Ge2 In1 Pd7 in I4/mmm, #139 by r2SCAN meta-GGA → resistivity times mean free path along worst axis 18.1 ×10⁻¹⁶ Ω m²
Ca2LaNi4In2 in C2/m by r2SCAN meta-GGA → resistivity times mean free path along worst axis 29.8 ×10⁻¹⁶ Ω m²
Bi1 Ru2 Y5 in I4/mcm, #140 by r2SCAN meta-GGA → resistivity times mean free path along worst axis 26.9 ×10⁻¹⁶ Ω m²
N1 Sn2 Y4 in I4/mmm, #139 by r2SCAN meta-GGA → resistivity times mean free path along worst axis 34.4 ×10⁻¹⁶ Ω m², spin polarisation of current 23 %
CoPdSn4 in R-3m by r2SCAN meta-GGA → resistivity times mean free path along worst axis 18.7 ×10⁻¹⁶ Ω m²
As2 La1 P3 in P2₁/m, #11 by r2SCAN meta-GGA → resistivity times mean free path along worst axis 913 ×10⁻¹⁶ Ω m²
CeNiRuGe2 in P4/nmm by r2SCAN meta-GGA → resistivity times mean free path along worst axis 59.6 ×10⁻¹⁶ Ω m²
Ag1 Au1 Zn4 in C2/m, #12 by r2SCAN meta-GGA → resistivity times mean free path along worst axis 10.6 ×10⁻¹⁶ Ω m²
BaAu3 in R-3m by r2SCAN meta-GGA → resistivity times mean free path along worst axis 83.1 ×10⁻¹⁶ Ω m²
C1 Ti2 in P3̄m1, #164 by r2SCAN meta-GGA → resistivity times mean free path along worst axis 24.9 ×10⁻¹⁶ Ω m²
Al2 S1 Zr4 in C2/m, #12 by r2SCAN meta-GGA → resistivity times mean free path along worst axis 24.2 ×10⁻¹⁶ Ω m²
ordered LaTe₀.₇₅S₀.₂₅ in R3̄m, #166 by r²SCAN+rVV10 → resistivity times mean free path along worst axis 34.1 ×10⁻¹⁶ Ω m²
Ge4 Sc1 Ti6 in R3̄m, #166 by r2SCAN meta-GGA → resistivity times mean free path along worst axis 36.8 ×10⁻¹⁶ Ω m², spin polarisation of current -20 %
Pd1 Se2 in R3̄m, #166 by r²SCAN+rVV10 → resistivity times mean free path along worst axis 55.9 ×10⁻¹⁶ Ω m²
Al2 In1 La3 in P3̄m1, #164 by r2SCAN meta-GGA → resistivity times mean free path along worst axis 56.6 ×10⁻¹⁶ Ω m²
As3 La6 Sb1 Se2 in C2/m, #12 by r²SCAN+rVV10 → resistivity times mean free path along worst axis 34.0 ×10⁻¹⁶ Ω m²
Cu6Zn5In in Cmmm by r2SCAN meta-GGA → resistivity times mean free path along worst axis 9.20 ×10⁻¹⁶ Ω m²
Ca1 Ir1 La3 in P1̄, #2 by r2SCAN meta-GGA → resistivity times mean free path along worst axis 39.7 ×10⁻¹⁶ Ω m², spin polarisation of current -16 %
Ca5 Ga1 Mg4 in P4/mmm, #123 by r2SCAN meta-GGA → resistivity times mean free path along worst axis 15.4 ×10⁻¹⁶ Ω m²
VFe4Co in P4/mmm by r2SCAN meta-GGA → resistivity times mean free path along worst axis 12.8 ×10⁻¹⁶ Ω m², spin polarisation of current 38 %
Hf4 Mn1 Sb2 Zr1 in I4/mcm, #140 by r2SCAN meta-GGA → resistivity times mean free path along worst axis 29.3 ×10⁻¹⁶ Ω m², spin polarisation of current -40 %
Al8 Rh1 Sc2 in P4/mmm, #123 by r2SCAN meta-GGA → resistivity times mean free path along worst axis 26.3 ×10⁻¹⁶ Ω m²
Sb2 Sn1 Zr5 in I4/mcm, #140 by r2SCAN meta-GGA → resistivity times mean free path along worst axis 33.4 ×10⁻¹⁶ Ω m²
Cu5 Pd4 in I4/mmm, #139 by r2SCAN meta-GGA → resistivity times mean free path along worst axis 9.93 ×10⁻¹⁶ Ω m²
Al1 Au7 Zn2 in C2/c, #15 by r2SCAN meta-GGA → resistivity times mean free path along worst axis 14.5 ×10⁻¹⁶ Ω m²
Co2 La4 Sn1 in Cc, #9 by r2SCAN meta-GGA → resistivity times mean free path along worst axis 95.1 ×10⁻¹⁶ Ω m²
Ti4Rh2Pd3 in C2/m by r2SCAN meta-GGA → resistivity times mean free path along worst axis 21.7 ×10⁻¹⁶ Ω m², spin polarisation of current -16 %
Co3 Sc4 Zn1 in P4/mmm, #123 by r2SCAN meta-GGA → resistivity times mean free path along worst axis 13.0 ×10⁻¹⁶ Ω m², spin polarisation of current 71 %
Ca2 Ni1 Zn2 in C2/m, #12 by r2SCAN meta-GGA → resistivity times mean free path along worst axis 23.7 ×10⁻¹⁶ Ω m²
Mg5 Pt6 Sn1 in Cmmm, #65 by r2SCAN meta-GGA → resistivity times mean free path along worst axis 22.6 ×10⁻¹⁶ Ω m²
Ba3PtSn3 in C2/m by r2SCAN meta-GGA → resistivity times mean free path along worst axis 88.1 ×10⁻¹⁶ Ω m²
Ge3 La2 Mg1 Zn4 in P4̄m2, #115 by r2SCAN meta-GGA → resistivity times mean free path along worst axis 36.7 ×10⁻¹⁶ Ω m²